Computed values

Q: What does OFR2 give for Co2 Nb1 Ru2 Ta1 (Imm2, No. 44) (remark: doubtful: it includes the strain energy of another functional's geometry)?
A: The formation enthalpy is -0.1 eV atom⁻¹.

Q: What does PET-OMat-S (machine-learned potential) give for Co4 Cr3 Fe1 (P2/m, No. 10)?
A: The B0 is 200 GPa.

Q: What does HSE06 give for Al4 As6 Ga3 Sb1 (Imm2, No. 44)?
A: The calculated bandgap energy is 1.6 eV.

Q: What does AM05 give for Pd3 Se1 (Cmcm, No. 63) (remark: doubtful: it includes the strain energy of another functional's geometry)?
A: The formation enthalpy is -0.2 eV atom⁻¹.